Calculated properties

r2SCAN gives Sr₂Au₃Sn in Pmm2 a colour CIELAB (L*) of 73, a colour CIELAB (a*) of 6, a colour CIELAB (b*) of 0.00 and a colour CIELAB (C*) of 6.
r2SCAN gives Sc₂SnC in R-3m a colour CIELAB (L*) of 78, a colour CIELAB (a*) of 0.00, a colour CIELAB (b*) of 7 and a colour CIELAB (C*) of 7.
r2SCAN predicts that MnFeCoSi in F-43m has a colour CIELAB (L*) of 73, a colour CIELAB (a*) of 4, a colour CIELAB (b*) of -8 and a colour CIELAB (C*) of 9.
r2SCAN gives LaTaN₂ in Pnma a colour CIELAB (L*) of 70, a colour CIELAB (a*) of 0.00, a colour CIELAB (b*) of 7 and a colour CIELAB (C*) of 7.
r2SCAN gives Sc8P3S4 in C2/m a colour CIELAB (L*) of 61, a colour CIELAB (a*) of 5, a colour CIELAB (b*) of 3 and a colour CIELAB (C*) of 6.
r2SCAN gives MoIr₂Si₃ in Pmc2₁ a colour CIELAB (L*) of 70, a colour CIELAB (a*) of 1, a colour CIELAB (b*) of 1 and a colour CIELAB (C*) of 2.
r2SCAN gives Sc2ZrGa6 in P6/mmm a colour CIELAB (L*) of 77, a colour CIELAB (a*) of 1, a colour CIELAB (b*) of -2 and a colour CIELAB (C*) of 2.
r2SCAN predicts that Sr₂AuGa₇ in P4mm has a colour CIELAB (L*) of 81, a colour CIELAB (a*) of 2, a colour CIELAB (b*) of 0.00 and a colour CIELAB (C*) of 2.
r2SCAN gives La3Y2Ir2 in C2/m a colour CIELAB (L*) of 76, a colour CIELAB (a*) of 2, a colour CIELAB (b*) of 6 and a colour CIELAB (C*) of 6.
r2SCAN gives Ca₃YSn₁₂ in P4/mmm a colour CIELAB (L*) of 92, a colour CIELAB (a*) of -1, a colour CIELAB (b*) of 4 and a colour CIELAB (C*) of 4.
r2SCAN predicts that La₂Pd₄AuSb₃ in P-4m2 has a colour CIELAB (L*) of 74, a colour CIELAB (a*) of -3, a colour CIELAB (b*) of 7 and a colour CIELAB (C*) of 7.
r2SCAN predicts that TmNiAl₂ in Cmcm has a colour CIELAB (L*) of 78, a colour CIELAB (a*) of 2, a colour CIELAB (b*) of 0.00 and a colour CIELAB (C*) of 2.